DFT results

r²SCAN gives Ca2RuGa3 [P63/mmc] an unsigned quadrupole coupling constant (QCC) of Ru of 52.0 MHz, a maximum ruthenium nuclear quadrupole resonance (NQR) frequency of 15.6 MHz, an EFG Vzz (Ga) of -11.1 ×10²¹ V/m², an EFG asymmetry parameter η at the Ga site of 0.27, an unsigned quadrupole coupling constant (QCC) of Ga of 45.9 MHz and a maximum gallium nuclear quadrupole resonance (NQR) frequency of 23.2 MHz.

r²SCAN predicts that GaCu2Se2S [Cc, No. 9] has an unsigned quadrupole coupling constant (QCC) of S of 10.5 MHz and a maximum sulfur nuclear quadrupole resonance (NQR) frequency of 5.86 MHz.

r²SCAN predicts that SrGeO2S [Cmcm] has an unsigned quadrupole coupling constant (QCC) of Ge of 13.0 MHz, a maximum germanium nuclear quadrupole resonance (NQR) frequency of 2.13 MHz, an EFG Vzz (O) of -7.73 ×10²¹ V/m², an EFG asymmetry parameter η at the O site of 0.74, an unsigned quadrupole coupling constant (QCC) of O of 4.78 MHz and a maximum oxygen nuclear quadrupole resonance (NQR) frequency of 1.32 MHz.

r²SCAN gives SC16 GaAs [Pa-3] an unsigned quadrupole coupling constant (QCC) of As of 56.5 MHz and a maximum arsenic nuclear quadrupole resonance (NQR) frequency of 28.2 MHz.

r2SCAN+rVV10 gives C8H14Cl2Cu2N4S2 [P21/c, No. 14] an unsigned quadrupole coupling constant (QCC) of S of 29.1 MHz, a maximum sulfur nuclear quadrupole resonance (NQR) frequency of 15.1 MHz, an EFG Vzz (Cl) of 5.72 ×10²¹ V/m², an EFG asymmetry parameter η at the Cl site of 0.65, an unsigned quadrupole coupling constant (QCC) of Cl of 11.3 MHz and a maximum chlorine nuclear quadrupole resonance (NQR) frequency of 6.03 MHz.

r2SCAN+rVV10 predicts that C10H24BrN2NaO5 [C2] has an unsigned quadrupole coupling constant (QCC) of N of 0.149 MHz, a maximum nitrogen nuclear quadrupole resonance (NQR) frequency of 0.134 MHz, an EFG Vzz (Br) of 1.02 ×10²¹ V/m², an EFG asymmetry parameter η at the Br site of 0.35, an unsigned quadrupole coupling constant (QCC) of Br of 7.60 MHz and a maximum bromine nuclear quadrupole resonance (NQR) frequency of 3.88 MHz.

r²SCAN gives Sn2CuLa [Cmcm, No. 63] an unsigned quadrupole coupling constant (QCC) of Cu of 3.05 MHz and a maximum copper nuclear quadrupole resonance (NQR) frequency of 1.55 MHz.

r2SCAN+U gives RuCoSr3O6 [C2/c, No. 15] an unsigned quadrupole coupling constant (QCC) of Ru of 134 MHz and a maximum ruthenium nuclear quadrupole resonance (NQR) frequency of 40.1 MHz.

r²SCAN gives NbZrB4 [Immm, No. 71] an unsigned quadrupole coupling constant (QCC) of Nb of 35.2 MHz, a maximum niobium nuclear quadrupole resonance (NQR) frequency of 5.87 MHz, an EFG Vzz (B) of 0.22 ×10²¹ V/m², an EFG asymmetry parameter η at the B site of 0.91, an unsigned quadrupole coupling constant (QCC) of B of 0.215 MHz and a maximum boron nuclear quadrupole resonance (NQR) frequency of 0.122 MHz.

r²SCAN gives Ir2Ca2Ge [C2/c, No. 15] an unsigned quadrupole coupling constant (QCC) of Ge of 56.3 MHz and a maximum germanium nuclear quadrupole resonance (NQR) frequency of 9.26 MHz.

r2SCAN+rVV10 gives BaCuAl [P4/nmm] an unsigned quadrupole coupling constant (QCC) of Cu of 9.52 MHz, a maximum copper nuclear quadrupole resonance (NQR) frequency of 4.76 MHz, an EFG Vzz (Al) of -0.69 ×10²¹ V/m², an EFG asymmetry parameter η at the Al site of 0.00, an unsigned quadrupole coupling constant (QCC) of Al of 2.46 MHz and a maximum aluminum nuclear quadrupole resonance (NQR) frequency of 0.738 MHz.

r²SCAN predicts that SnMnSr [P4/nmm, No. 129] has an unsigned quadrupole coupling constant (QCC) of Mn of 4.73 MHz, a maximum manganese nuclear quadrupole resonance (NQR) frequency of 1.42 MHz, an EFG Vzz (Sn) of 3.01 ×10²¹ V/m² and an EFG asymmetry parameter η at the Sn site of 0.00.

r2SCAN+U predicts that Sr3CoNb2O9 [C2/m] has an unsigned quadrupole coupling constant (QCC) of Nb of 8.31 MHz and a maximum niobium nuclear quadrupole resonance (NQR) frequency of 1.37 MHz.

r2SCAN+rVV10 predicts that C2H3F2NO [P21/c, No. 14] has an unsigned quadrupole coupling constant (QCC) of N of 2.80 MHz and a maximum nitrogen nuclear quadrupole resonance (NQR) frequency of 2.34 MHz.

r²SCAN gives ZnIr2Zr2 [Immm, No. 71] an unsigned quadrupole coupling constant (QCC) of Zn of 33.5 MHz and a maximum zinc nuclear quadrupole resonance (NQR) frequency of 9.36 MHz.

r²SCAN predicts that GaNiLi [P63/mmc, No. 194] has an unsigned quadrupole coupling constant (QCC) of Ni of 9.42 MHz, a maximum nickel nuclear quadrupole resonance (NQR) frequency of 4.71 MHz, an EFG Vzz (Ga) of 1.57 ×10²¹ V/m², an EFG asymmetry parameter η at the Ga site of 0.00, an unsigned quadrupole coupling constant (QCC) of Ga of 6.49 MHz and a maximum gallium nuclear quadrupole resonance (NQR) frequency of 3.25 MHz.

r2SCAN+rVV10 predicts that BiCaBa [I4/mmm, No. 139] has an unsigned quadrupole coupling constant (QCC) of Ca of 0.731 MHz, a maximum calcium nuclear quadrupole resonance (NQR) frequency of 0.156 MHz, an EFG Vzz (Bi) of 0.34 ×10²¹ V/m², an EFG asymmetry parameter η at the Bi site of 0.00, an unsigned quadrupole coupling constant (QCC) of Bi of 3.45 MHz and a maximum bismuth nuclear quadrupole resonance (NQR) frequency of 0.576 MHz.

r²SCAN gives In2IrBa [Cmcm, No. 63] an unsigned quadrupole coupling constant (QCC) of In of 210 MHz and a maximum indium nuclear quadrupole resonance (NQR) frequency of 35.1 MHz.

r2SCAN+rVV10 gives C10H11CoNO8 [P21] an unsigned quadrupole coupling constant (QCC) of Co of 100 MHz and a maximum cobalt nuclear quadrupole resonance (NQR) frequency of 20.4 MHz.

r²SCAN predicts that Bi2CmO4Br [P4/mmm, No. 123] has an unsigned quadrupole coupling constant (QCC) of O of 4.30 MHz, a maximum oxygen nuclear quadrupole resonance (NQR) frequency of 1.16 MHz, an EFG Vzz (Br) of 2.10 ×10²¹ V/m², an EFG asymmetry parameter η at the Br site of 0.00, an unsigned quadrupole coupling constant (QCC) of Br of 15.7 MHz and a maximum bromine nuclear quadrupole resonance (NQR) frequency of 7.83 MHz.

r²SCAN predicts that Sc2Eu2Ge2O [I4/mmm, No. 139] has an unsigned quadrupole coupling constant (QCC) of Sc of 12.2 MHz, a maximum scandium nuclear quadrupole resonance (NQR) frequency of 2.61 MHz, an EFG Vzz (Ge) of -0.89 ×10²¹ V/m², an EFG asymmetry parameter η at the Ge site of 0.00, an unsigned quadrupole coupling constant (QCC) of Ge of 4.20 MHz and a maximum germanium nuclear quadrupole resonance (NQR) frequency of 0.699 MHz.

r²SCAN predicts that ZrHfO [P21/c, No. 14] has an unsigned quadrupole coupling constant (QCC) of Zr of 14.3 MHz, a maximum zirconium nuclear quadrupole resonance (NQR) frequency of 4.00 MHz, an EFG Vzz (O) of 1.08 ×10²¹ V/m², an EFG asymmetry parameter η at the O site of 0.83, an unsigned quadrupole coupling constant (QCC) of O of 0.667 MHz and a maximum oxygen nuclear quadrupole resonance (NQR) frequency of 0.181 MHz.

r²SCAN gives K2PbB2O6 [R-3m, No. 166] an unsigned quadrupole coupling constant (QCC) of O of 6.31 MHz and a maximum oxygen nuclear quadrupole resonance (NQR) frequency of 1.68 MHz.

r²SCAN gives Al2CuLaSi [I4mm, No. 107] an unsigned quadrupole coupling constant (QCC) of Cu of 3.83 MHz, a maximum copper nuclear quadrupole resonance (NQR) frequency of 1.91 MHz, an EFG Vzz (Al) of 2.18 ×10²¹ V/m², an EFG asymmetry parameter η at the Al site of 0.26, an unsigned quadrupole coupling constant (QCC) of Al of 7.71 MHz and a maximum aluminum nuclear quadrupole resonance (NQR) frequency of 2.28 MHz.

r²SCAN predicts that In4Pt3Ba [P4/mmm, No. 123] has an unsigned quadrupole coupling constant (QCC) of In of 53.3 MHz and a maximum indium nuclear quadrupole resonance (NQR) frequency of 8.83 MHz.

r²SCAN predicts that MnCoSi2 [P4/mmm] has an unsigned quadrupole coupling constant (QCC) of Co of 22.2 MHz, a maximum cobalt nuclear quadrupole resonance (NQR) frequency of 4.75 MHz, an EFG Vzz (Si) of 1.56 ×10²¹ V/m² and an EFG asymmetry parameter η at the Si site of 0.60.

r2SCAN+rVV10 predicts that LiKTe [P4/nmm, No. 129] has an unsigned quadrupole coupling constant (QCC) of Li of 0.036 MHz, a maximum lithium nuclear quadrupole resonance (NQR) frequency of 0.018 MHz, an EFG Vzz (Te) of 1.90 ×10²¹ V/m² and an EFG asymmetry parameter η at the Te site of 0.00.

r²SCAN predicts that BiSO4F [C2/m, No. 12] has an unsigned quadrupole coupling constant (QCC) of S of 4.33 MHz, a maximum sulfur nuclear quadrupole resonance (NQR) frequency of 2.41 MHz, an EFG Vzz (F) of 8.18 ×10²¹ V/m² and an EFG asymmetry parameter η at the F site of 0.33.

r2SCAN+rVV10 gives MnK2Se2 [Ibam, No. 72] an unsigned quadrupole coupling constant (QCC) of Mn of 10.8 MHz, a maximum manganese nuclear quadrupole resonance (NQR) frequency of 3.22 MHz, an EFG Vzz (Se) of -6.46 ×10²¹ V/m² and an EFG asymmetry parameter η at the Se site of 0.41.

r²SCAN gives PdCa2Ge [Amm2, No. 38] an unsigned quadrupole coupling constant (QCC) of Ge of 13.1 MHz and a maximum germanium nuclear quadrupole resonance (NQR) frequency of 2.18 MHz.

r²SCAN gives PtCo3Sc2 [P63/mmc, No. 194] an unsigned quadrupole coupling constant (QCC) of Co of 10.0 MHz and a maximum cobalt nuclear quadrupole resonance (NQR) frequency of 2.13 MHz.

r²SCAN gives ZnRu5Hf2B2 [P4/mbm, No. 127] an unsigned quadrupole coupling constant (QCC) of Zn of 3.23 MHz, a maximum zinc nuclear quadrupole resonance (NQR) frequency of 0.968 MHz, an EFG Vzz (B) of 0.21 ×10²¹ V/m², an EFG asymmetry parameter η at the B site of 0.18, an unsigned quadrupole coupling constant (QCC) of B of 0.203 MHz and a maximum boron nuclear quadrupole resonance (NQR) frequency of 0.102 MHz.